DFT results

SnAg4 [No. 12] by r²SCAN -> a 9.264 Å, unit cell dimension b 4.254 Å, lattice constant c 6.539 Å, ρ 9.890 g/cm³, average nearest-neighbour interatomic distance 2.910 Å, conventional-cell β 134.2 ° [experiment: SnAg4 (Mg type (hP2), P63/mmc): density 10 g/cm³]
RhCuCo4Ti2 [No. 123], at a pressure of 7.5 GPa by PBEsol -> a 3.604 Å, lattice constant c 13.92 Å, ρ 9.147 g/cm³, average nearest-neighbour interatomic distance 2.486 Å, shortest Cu–X distance (X in the first shell) 2.460 Å, longest Cu bond length in the first coordination shell 2.549 Å
SnCdAg2SSe3 [No. 38] by r²SCAN -> a 8.409 Å, unit cell dimension b 8.388 Å, lattice constant c 12.37 Å, ρ 5.449 g/cm³, average nearest-neighbour interatomic distance 2.533 Å
GaZnCuIr [No. 119], (001) plane strained biaxially by +2.4% by r²SCAN -> a 3.913 Å, lattice constant c 7.037 Å, ρ 12.05 g/cm³, average nearest-neighbour interatomic distance 2.631 Å, shortest Zn–X distance (X in the first shell) 2.631 Å, longest Zn bond length in the first coordination shell 2.767 Å
Zr4NO [No. 109], -2% [001] uniaxial strain by r²SCAN -> a 7.684 Å, lattice constant c 6.460 Å, ρ 6.877 g/cm³, average nearest-neighbour interatomic distance 2.247 Å, shortest N–X distance (X in the first shell) 2.245 Å, longest N bond length in the first coordination shell 2.260 Å
PtIr3Nb4 [No. 10], at a pressure of 5 GPa by r²SCAN -> a 4.827 Å, unit cell dimension b 2.827 Å, lattice constant c 9.342 Å, ρ 15.18 g/cm³, average nearest-neighbour interatomic distance 2.778 Å, shortest Pt–X distance (X in the first shell) 2.797 Å
ReMoS4 [No. 11], at a pressure of 4 GPa by r2SCAN+D3(BJ) -> a 5.641 Å, unit cell dimension b 3.137 Å, lattice constant c 11.60 Å, ρ 6.698 g/cm³, average nearest-neighbour interatomic distance 2.372 Å, shortest S–X distance (X in the first shell) 2.328 Å
Al2Ga5P3Sb4 [No. 160], (0001) plane strained biaxially by +1% by r²SCAN -> a 4.184 Å, lattice constant c 70.73 Å, ρ 4.565 g/cm³, average nearest-neighbour interatomic distance 2.488 Å, shortest Sb–X distance (X in the first shell) 2.597 Å, longest Sb bond length in the first coordination shell 2.656 Å
WSc6O12 [No. 148], at a pressure of 4.5 GPa by r²SCAN -> a 9.193 Å, lattice constant c 8.690 Å, ρ 5.056 g/cm³, average nearest-neighbour interatomic distance 1.988 Å, shortest O–X distance (X in the first shell) 1.919 Å, longest O bond length in the first coordination shell 2.199 Å [experiment: WSc6O12 (R-3) at ambient pressure: a = 9.21, c = 8.73 Å]
AlNi4Zr5 [No. 83] by r²SCAN -> a 7.169 Å, lattice constant c 3.306 Å, ρ 7.016 g/cm³, average nearest-neighbour interatomic distance 2.653 Å, shortest Ni–X distance (X in the first shell) 2.581 Å, longest Ni bond length in the first coordination shell 2.869 Å
ErPtSb [F-43m] by PBEsol -> a 6.521 Å, ρ 11.59 g/cm³, average nearest-neighbour interatomic distance 2.824 Å
ordered Hg0.4Zn0.6Se0.4S0.2Te0.4 [No. 1], Cm ordering, 46% unlike pairs by PBEsol -> a 4.185 Å, unit cell dimension b 7.287 Å, lattice constant c 9.393 Å, ρ 6.604 g/cm³, average nearest-neighbour interatomic distance 2.482 Å